Formula; Symmetry; System; Method; Remark; E_form [eV]
WNbGeSi3; P4mm, #99; neutral vacancy on the Ge sublattice, 24-atom cell, chemical potentials of the pure elements; HSE06 hybrid DFT; doubtful: it includes the strain energy of another functional's geometry; 3.07
Mn3Fe8Si5; Pm-3m; neutral Si-on-Fe antisite, 32-atom cell, from the pure elements; r2SCAN meta-GGA; doubtful; 1.15
Y5Si3; I4/mcm, #140; neutral vacancy on the Si sublattice (10-fold site), Y-rich environment, 32 atoms per supercell; r2SCAN+D3(BJ); -; 1.64
Cs2V5O13; I4mm; neutral Ne interstitial, 40-atom cell, from the pure elements; SOGGA11; doubtful: it includes the strain energy of another functional's geometry; 0.18
HfSn3S6Se2; P3m1; neutral Sn interstitial, 36-atom cell, from the pure elements; DFT-LDA; doubtful: it includes the strain energy of another functional's geometry; -0.21
SnSi6; Cm, #8; neutral Si antisite on the Sn site (site 1 of 2), Sn-rich environment, 42 atoms per supercell; HSE06 hybrid DFT; doubtful: it includes the strain energy of another functional's geometry; -0.89
ZnMoTa2; P4/mmm, #123; neutral Zn antisite on the Ta site, 32-atom cell, chemical potentials of the pure elements; optB88-vdW; doubtful: it includes the strain energy of another functional's geometry; 0.89
Al4CuTi; I4/mmm, #139; neutral interstitial N atom, 24-atom cell, chemical potentials of the pure elements; DFT (PBEsol); -; -2.27
NbBi3O7; C2221, #20; neutral vacancy on the Nb sublattice, 44-atom cell, chemical potentials of the pure elements; HSE06 hybrid DFT; doubtful: it includes the strain energy of another functional's geometry; 13.45
Al4Cu2Ag; R-3m, #166; neutral vacancy on the Ag sublattice, 28-atom cell, chemical potentials of the pure elements; DFT (PBEsol); -; 1.02
In3AgSb2Te2; P-4m2, #115; neutral vacancy on the Sb sublattice, 32-atom cell, chemical potentials of the pure elements; SevenNet-0 (machine-learned potential); doubtful; 1.39
GaScMg; P31m, #157; neutral vacancy on the Sc sublattice, 27-atom cell, chemical potentials of the pure elements; DFT-LDA; doubtful: it includes the strain energy of another functional's geometry; 2.75
FeMo3V4; P4/mmm, #123; neutral vacancy on the Mo sublattice (8-fold site), 32-atom cell, chemical potentials of the pure elements; SevenNet-0 (machine-learned potential); -; 2.80
BaSi2; P4332; neutral K interstitial, 24-atom cell, Si-rich; r2SCAN meta-GGA; -; 4.63
La8Ge5Te; I-4; neutral Ge vacancy (site 2 of 2), 28-atom cell, from the pure elements; r2SCAN meta-GGA; -; 3.14
Ni3CuSr2Sb4; P-4m2, #115; neutral vacancy on the Ni sublattice (5-fold site), 30-atom cell, chemical potentials of the pure elements; PET-OMat-S (machine-learned potential); -; 0.61
VWRh6; P-6m2; neutral Rh vacancy (site 1 of 2), 24-atom cell, from the pure elements; DFT (PBEsol); -; 2.80
SnAlPt5; P4/mmm, #123; neutral Al antisite on the Sn site, 28-atom cell, chemical potentials of the pure elements; DFT (PBEsol); -; -0.98
ReCoSr2O6; P21/c, #14; neutral vacancy on the O sublattice (site 2 of 3), 40-atom cell, chemical potentials of the pure elements; r2SCAN+rVV10; "not the ground state; doubtful: it includes the strain energy of another functional's geometry"; 4.89
beta1-potassium hexafluorouranate(IV); -; neutral interstitial H atom, 27-atom cell, chemical potentials of the pure elements; DFT (PBEsol); -; 1.31
ThPt4Ge12; Im-3; neutral Th interstitial, 34-atom cell, from the pure elements; r2SCAN+SOC; doubtful: it includes the strain energy of another functional's geometry; 0.10
AgRuLa2C; P4/mmm, #123; neutral La antisite on the Ru site, 30-atom cell, chemical potentials of the pure elements; HSE06 hybrid DFT; doubtful: it includes the strain energy of another functional's geometry; 3.66
Zn5NiPd; P4/mmm, #123; neutral Zn interstitial, 28-atom cell, chemical potentials of the pure elements; r2SCAN meta-GGA; -; -0.48
W2Ta; I4/mmm, #139; neutral interstitial N atom, W-rich environment, 27 atoms per supercell; OFR2; doubtful: it includes the strain energy of another functional's geometry; -1.31
AlAu5Mg4; P4/mmm, #123; neutral vacancy on the Au sublattice (site 1 of 3), 40-atom cell, chemical potentials of the pure elements; r2SCAN meta-GGA; -; 1.20
Zr2CoSi; Pmc21; neutral Si vacancy, 32-atom cell, from the pure elements; SevenNet-l3i5 (machine-learned potential); -; 2.89
YSc3C2S2; P3m1; neutral C vacancy (next to 3 Sc and 3 Y), 32-atom cell, from the pure elements; DFT (PBEsol); -; 1.04
La6Ge2AsTe3; P-1, #2; neutral vacancy on the La sublattice (next to 2 As, 1 Ge and 3 Te), 36-atom cell, chemical potentials of the pure elements; TM; doubtful: it includes the strain energy of another functional's geometry; 4.44
MoSc3N4; P2/c, #13; neutral vacancy on the Sc sublattice (site 2 of 3), 32-atom cell, chemical potentials of the pure elements; r2SCAN+SOC; doubtful: it includes the strain energy of another functional's geometry; 5.39
In4CuPd15; P4/mmm, #123; neutral vacancy on the In sublattice (site 2 of 2), 40-atom cell, chemical potentials of the pure elements; PET-MAD-S 1.6 (machine-learned potential); -; 3.41
Y8GeSe3S3; R-3m; neutral S interstitial, 30-atom cell, from the pure elements; WC; doubtful: it includes the strain energy of another functional's geometry; -4.68
CdSbO3; R3, #146; neutral vacancy on the Cd sublattice (site 2 of 2), 30-atom cell, chemical potentials of the pure elements; r2SCAN meta-GGA; -; 1.51